Simulation summary

## tetragonal TiCu2Si2 (I4/mmm)
r²SCAN results
CIE 1976 lightness: 77
color coordinate a*: 4
CIE 1976 b* coordinate: -1
metric chroma C*_ab: 5

## tetragonal Ca7Bi3N2 (I4/mmm)
r2SCAN+rVV10 results
CIE 1976 lightness: 56
color coordinate a*: -1
CIE 1976 b* coordinate: -11
metric chroma C*_ab: 11

## monoclinic Pd8AuTe2 (C2/m)
r²SCAN results
CIE 1976 lightness: 81
color coordinate a*: 1
CIE 1976 b* coordinate: 1
metric chroma C*_ab: 2

## monoclinic YPt2Ge3 (C2/m)
r²SCAN results
CIE 1976 lightness: 79
color coordinate a*: 1
CIE 1976 b* coordinate: 1
metric chroma C*_ab: 1